Simulation summary

SiMe3Cl adsorbed on GaN(0001), with three Cl for every four top Ga atoms (adsorbed as the whole molecule, 0.95 per square nanometre) was studied in r²SCAN+rVV10 (remark: the slab has an unscreened polarization field), where its net Bader charge on the adsorbate equals 0.01 e and its vacuum level shift on adsorption equals -0.27 eV.

Within rev-vdW-DF2, SiH₃N(CH₃)₂ adsorbed on the W-precovered (18.5 nm⁻²), Si-terminated (112) surface of tetragonal WSi₂ (in-plane cell area 1.24 nm²) (remark: a pose with a barely broken bond is lower; an adsorbed state may be short-lived; it may split as it lands; the layer is metastable) is found to have a net Bader charge on the adsorbate of -0.73 e, a work function change on adsorption of -0.53 eV and a highest harmonic wavenumber of the adsorbate of 3007 cm-1.

Within rev-vdW-DF2, CH₃CH₂CH₂C adsorbed on the Rh (100) facet is found to have a net Bader charge on the adsorbate of -0.32 e, a work function change on adsorption (one adsorbate per 1.16 nm²) of -0.52 eV and a highest harmonic wavenumber of the adsorbate of 3011 cm-1.

Within r²SCAN+rVV10, SiF4 adsorbed on Si(110), with one H on each top Si atom (coverage 0.80 per nm², intact) is found to have a net Bader charge on the adsorbate of -0.03 e and a vacuum level shift on adsorption of 0.02 eV.